| formula | symmetry | system | theory | work function [eV] |
|---|---|---|---|---|
| orthorhombic ThIrSb3 | Pbcm, #57 | (100) surface plane | r²SCAN | 4.45 |
| cubic TlTe3 | Im-3m, #229 | (100) surface plane | r²SCAN+rVV10 | 4.04 |
| trigonal Mg6Pd3Sn | P-3m1, #164 | (10-10) surface plane | r²SCAN | 3.74 |
| Cu3Au-type HfPt3 | - | (221) surface plane | r²SCAN | 4.62 |
| tetragonal W7N | I4/m, #87 | (123) surface plane | r²SCAN | 4.94 |
| hexagonal YNbB4 | P6/mmm, #191 | (11-28) surface plane | r²SCAN | 3.52 |
| tetragonal La5AuTe4 | I4/mmm, #139 | (001) surface plane | r²SCAN | 2.67 |
| trigonal Li3Cu2Zn4 | P-3m1, #164 | (0001) surface plane | r²SCAN | 2.78 |